At the DFT (r2SCAN) level, CsGaS2-mC16 shows a hole eff. mass (directional harmonic avg.) of 2.172 m0, a shear modulus (VRH average) of 8.16 GPa, an E_VRH of 21.03 GPa, a ν_VRH of 0.288, a polycrystalline longitudinal sound velocity of 2.789 km s⁻¹ and a transverse wave speed cT in a polycrystalline solid of 1.523 km s⁻¹.

According to RPBE, Al2GaMg6O12Sc [Pm, no. 6] has an electron effective mass of 0.35 m0.

At the DFT (r2SCAN) level, the point defect Ag(Pd) in MgCu2-type BaPd2 (on 1 of 16 sublattice sites) (remark: doubtful) shows a DOS near EF (about ±0.4 eV) of 0.295 states/eV per atom.

According to DFT-LDA, Al2AsN [P4/mmm, no. 123] has an AlN–AlAs mixing energy (Fm-3m endmembers as reference) of 838.9 meV per atom.

According to DFT (PBEsol), the point defect Cl(O) in normal spinel magnesium orthotitanate (x_Cl = 3.12%) has an a of 8.438 Å, an average distance from the dopant site to its nearest neighbor of 2.392 Å and a volumetric strain based on volume per atom of 2.120 %.

According to PET-OMat-S (machine-learned potential), Na substituting for Mg in K2NiF4-type Rb2MgF4 [I4/mmm] (1 in 5) has a substitution energy of 4.66 eV.

At the PBE+D3(BJ) level, a 2D form of AsClTa [R3m, no. 160] (thickness of 2 layers) (remark: doubtful) shows a vacuum work function of 4.95 eV.

At the DFT-LDA level, the (110) surface of VFeCoAl [F-43m] (5.9 Å film) shows a surface energy γ of 2.73 J/m2.